First-principles data

NiPt3 (Cmmm)
functional: DFT (r2SCAN)
mean interband ε″ (800–2500 nm): 57

La4RhSe2S (P2/m)
functional: r²SCAN+rVV10
modulus of rigidity (G): 30.4 GPa
E-modulus: 79.6 GPa
Poisson coefficient: 0.31
D_calc: 6.45 g/cm³
K: 68.0 GPa
universal anisotropy index A^U: 0.71

YSc3Mg12 (P4/mmm)
functional: DFT (r2SCAN)
mean Bader effective charge QB of Y: 0.96 e
mean Bader effective charge QB of Sc: 0.88 e
mean Bader effective charge QB of Mg: -0.30 e

ordered Cd0.5Zn0.5Se (I-42d)
functional: r²SCAN+rVV10
modulus of rigidity (G): 20.9 GPa
E-modulus: 56.2 GPa
Poisson coefficient: 0.35
D_calc: 5.53 g/cm³
K: 60.6 GPa
universal anisotropy index A^U: 1.0

La2AgIn (Fm-3m)
functional: DFT (r2SCAN)
volume per atom: 29.8 Å³/atom

Mn6Ge2B (P-62m)
functional: DFT (r2SCAN)
nearest-neighbour bond length d(Mn–B): 2.20 Å
nearest-neighbour bond length d(Mn–Ge): 2.54 Å

LaNbSn (P4/nmm)
functional: DFT (r2SCAN)
spontaneous magnetization: 0.094 T
DOS spin polarization at EF: 38 %

C12H17ClFNO (P2_1)
functional: r²SCAN+rVV10
electron effective mass along b: 2.5 m_0
electron m* (∥ a): 28 m_0

BaIn2ThCl8 (Pmmm)
functional: r²SCAN+rVV10
avg. Bader vol. (Ba): 26.6 Å³
avg. Bader vol. (In): 29.1 Å³
avg. Bader vol. (Th): 20.0 Å³
avg. Bader vol. (Cl): 30.8 Å³

CaLa2N (P-3m1)
functional: r²SCAN+rVV10
EFG Vzz (Ca): -1.56 ×10²¹ V/m²
EFG asymmetry parameter η at the Ca site: 0.00
modulus of the calcium nuclear quadrupole coupling e²Qq/h: 1.54 MHz
frequency of the uppermost Ca NQR line: 0.330 MHz
EFG Vzz (La): -2.66 ×10²¹ V/m²
EFG asymmetry parameter η at the La site: 0.00

Ba3AuAl4 (Pmmn)
functional: DFT (r2SCAN)
mean Bader effective charge QB of Ba: 1.17 e
mean Bader effective charge QB of Au: -2.23 e
mean Bader effective charge QB of Al: -0.32 e

Rb2KScF6 (P2_1/c)
functional: r²SCAN + spin-orbit coupling
SOC-induced valence-band spin splitting: 0.00 meV
valence-band spin-splitting coefficient α: 0.00 eV Å
spin splitting ΔCB: 0.00 meV
spin-splitting coefficient αCB: 0.00 eV Å